DFT results

| compound | theory | remark | bond dissociation energy at 0 K [eV] |
|---|---|---|---|
| gas-phase dissociation HfCl(OMe)2 → Hf(OMe)2 + Cl | r²SCAN-D4//ωB97X-D3(BJ) | not checked against measurements | 5.62 |